Task: estimate the r2SCAN+rVV10 result for Ce-doped orthorhombic Pbcn HfO2 with 6.25% of cation sites doped (εxx = εyy = -1% referred to the polar phase's (001) plane, this phase's own lowest-energy orientation, one SQS realization, Hf30Ce2O64).
Answer: volume per cation site 36.77 Å³ and mean in-plane stress (positive if tensile) 1.0 GPa

Q: What does r2SCAN+rVV10 give for the polar orthorhombic Pca2_1 phase of ZrO2 with 12.5% of its cations replaced by La plane by plane in adjacent planes normal to its a axis and 3.12% of its O sites vacant for charge compensation (free of stress, Zr28La4O62 per cell, easiest unconstrained route found for 180° polarization switching in 32 formula units) (remark: a more distorted form of the stress-free polar phase is lower)?
A: The volume per cation site (at the transition state) is 35.32 Å³ and the theoretical band gap (at the transition state) is 3.5 eV.

Q: What does r2SCAN+rVV10 give for zinc blende Al0.67Sc0.33N with Zn on 6.25% of the cation sites and compensating vacancies on 2.08% of the N sites (stress-free, one quasi-random Al29Sc16Zn3N47 cell)?
A: The volume per cation site is 23.42 Å³.

Q: What does r2SCAN+rVV10 give for planar-constrained hexagonal h-GaN with 8.33% of the cations replaced by Lu (fully relaxed, single Ga44Lu4N48 SQS)?
A: The volume per cation site is 22.84 Å³ and the c/a ratio is 1.396.

Task: estimate the r2SCAN+rVV10 result for the polar Pca2₁ phase of HfO2 with 3.12 cat.% Sr and compensating vacancies on 1.56% of O sites ((111) film with εxx = εyy = +1% in the film plane, one Hf31SrO63 SQS supercell, homogeneous reversal via space group Pbcm, O atoms traversing the cation planes).
Answer: volume per cation site (at the transition state) 33.17 Å³ and theoretical band gap (at the transition state) 4.0 eV

Q: What does r2SCAN+rVV10 give for wurtzite Al0.75Sc0.25N with Mg on 8.33% of the cation sites and Zr on 8.33% of the cation sites (stress-free, one quasi-random Al28Sc12Zr4Mg4N48 cell)?
A: The volume per cation site is 23.57 Å³, the c/a ratio is 1.513 and the mean internal parameter u is 0.3985.

Q: What does r2SCAN+rVV10 give for ZB ZnO containing indium dopants on 4.17% of cation sites and compensating cation vacancies at a site fraction of 2.08% (fully relaxed, single Zn45In2O48 SQS)?
A: The volume per cation site is 23.65 Å³.

Task: estimate the r2SCAN+rVV10 result for h-BN-like layered hexagonal AlN (layers held flat) (epitaxially strained to the (0001) plane of the wurtzite phase at -1% biaxial strain).
Answer: volume per cation site 18.16 Å³, c/a ratio 1.446 and mean in-plane stress (positive if tensile) -43.9 GPa

Q: What does r2SCAN+rVV10 give for the polar Pca2₁ phase of ZrO2 with 6.25 cat.% Y and compensating vacancies on 1.56% of O sites ((111) film, 0% biaxial strain, Zr30Y2O63 SQS cell, homogeneous polarization switching via the tetragonal phase)?
A: The volume per cation site (at the transition state) is 34.21 Å³ and the theoretical band gap (at the transition state) is 4.1 eV.

Task: estimate the r2SCAN+rVV10 result for wurtzite GaN with Sc on 25% of the cation sites ((0001) film at +1% biaxial strain, one quasi-random Ga36Sc12N48 cell, lowest unconstrained path found for polarization reversal in 48 formula units).
Answer: volume per cation site (at the transition state) 24.52 Å³, c/a ratio (at the transition state) 1.576 and theoretical band gap (at the transition state) 2.5 eV

Q: What does r2SCAN+rVV10 give for monoclinic (P21/c) ZrO2 with Al on 6.25% of the cation sites and compensating vacancies on 1.56% of the O sites (clamped to the polar phase's (001) plane at -1% biaxial strain, in its own lowest orientation, one quasi-random Zr30Al2O63 cell)?
A: The volume per cation site is 34.21 Å³ and the mean in-plane stress (positive if tensile) is -4.2 GPa.

Q: What does r2SCAN+rVV10 give for polar orthorhombic (Pca21) ZrO2 with Al on 3.12% of the cation sites and F on 1.56% of the anion sites (fully relaxed, single Zr31AlO63F SQS)?
A: The volume per cation site is 33.83 Å³ and the mean polar displacement of the anions from their fluorite sites is 0.270 Å.

Task: estimate the r2SCAN+rVV10 result for t-phase (P42/nmc) Hf0.5Zr0.5O2 with Gd and Ga dopants on 3.12% and 3.12% of the cation sites and compensating vacancies on 1.56% of the O sublattice (fully relaxed, single Hf15Zr15GdGaO63 SQS).
Answer: volume per cation site 33.44 Å³

Q: What does r2SCAN+rVV10 give for tetragonal P42/nmc HfO2 with Si substituting 6.25% of the cations (εxx = εyy = -2% referred to the polar phase's (001) plane, this phase's own lowest-energy orientation, one SQS realization, Hf30Si2O64) (remark: the tetragonal cell is distorted, and is tetragonal only on average)?
A: The volume per cation site is 32.91 Å³ and the mean in-plane stress (positive if tensile) is -2.5 GPa.

Task: estimate the r2SCAN+rVV10 result for the polar Pca2₁ phase of ZrO2 with 12.5 cat.% Y and 12.5 cat.% Nb (cell relaxed to zero stress, single Zr24Y4Nb4O64 SQS, all units switched together through Pbcm, oxygen penetrating the cation planes).
Answer: volume per cation site (at the transition state) 33.44 Å³ and theoretical band gap (at the transition state) 3.5 eV

Q: What does r2SCAN+rVV10 give for Hf0.5Zr0.5O2 + 3.12 at.% Ca (cation basis), orthorhombic Pbca, antipolar, with 1.56% of O sites empty to balance the dopant charge (εxx = εyy = -2% referred to the polar phase's (111) plane, this phase's own lowest-energy orientation, one SQS realization, Zr16Hf15CaO63)?
A: The volume per cation site is 32.82 Å³ and the mean in-plane stress (positive if tensile) is -7.1 GPa.